According to r²SCAN, BeCN₂ (space group I4₁22) has a formation energy from the elements of -0.17 eV/atom.
At the r²SCAN level, MnGeO4 (space group P4/m) shows a formation energy from the elements of -1.87 eV/atom.
At the r²SCAN level, Na₂HgS₂ (space group Cmce) shows a formation energy from the elements of -0.92 eV/atom.
At the r2SCAN+U+rVV10 level, Fe₂Si₄O₁₁ (space group P1̄) shows a formation energy from the elements of -2.60 eV/atom.
According to r2SCAN+rVV10, Al₂TeSe₂ (space group Cc) has a formation energy from the elements of -0.81 eV/atom.
At the r2SCAN+rVV10 level, Al(NH₃)PO₄ (space group P3) shows a formation energy from the elements of -1.87 eV/atom.
At the HSE level, GaAl₃N₄ (space group Cmcm) shows a formation energy from the elements of -1.23 eV/atom.
According to r2SCANh, Al38VN39 (space group P31m) has a formation energy from the elements of -1.61 eV/atom.
At the r2SCAN+rVV10 level, Hf₃Ga₂Ge₂SiTe (space group I4̄m2) shows a formation energy from the elements of -0.60 eV/atom.
At the r2SCAN+rVV10 level, Hg3GaF6 (space group R-3m) shows a formation energy from the elements of -1.88 eV/atom.
At the r2SCANh level, In₁₂Ga₁₁Sn₂P₂₃ (space group Pmm2) shows a formation energy from the elements of -0.39 eV/atom.
At the r²SCAN level, La₂Ni₂Zn (space group Immm) shows a formation energy from the elements of -0.32 eV/atom.